Simulation summary

| formula | space group | functional | average distance from the Sn site to its 7 nearest neighbors [Å] |
|---|---|---|---|
| monoclinic Sn2P3O10 | No. 8 | DFT-r2SCAN | 2.517 |